r2SCAN meta-GGA gives decohesion between adjacent (211) planes in Rh (space group Fm-3m, no. 225) (cut between atomic planes 0.78 Å apart) a surface broken bond density D_b of 56.5 per nm² and a longitudinal modulus along the plane normal of 521 GPa. r2SCAN meta-GGA gives cleavage on the (110) plane of CdSe (space group F-43m) (cut between atomic planes 2.17 Å apart, with Cd and Se outermost on both sides) a surface broken bond density D_b of 7.5 per nm² and a longitudinal modulus along the plane normal of 77 GPa. r2SCAN meta-GGA predicts that decohesion between adjacent (110) planes in PbSe (space group Fm-3m, no. 225) (cut between atomic planes 2.18 Å apart, with Pb and Se outermost on both sides) has a surface broken bond density D_b of 14.8 per nm² and a longitudinal modulus along the plane normal of 89 GPa. r2SCAN meta-GGA gives decohesion between adjacent (100) planes in Ir3Ta (space group Pm-3m, no. 221) (L12 structure, cut between atomic planes 1.95 Å apart, with Ir and Ta outermost on one side and Ir on the other) a surface broken bond density D_b of 52.7 per nm² and a longitudinal modulus along the plane normal of 585 GPa. r2SCAN meta-GGA predicts that cleavage on the (001) plane of TaP (space group I41md) (NbAs-type structure, cut between atomic planes 1.90 Å apart, with Ta outermost on one side and P on the other) has a surface broken bond density D_b of 18.1 per nm² and a longitudinal modulus along the plane normal of 312 GPa.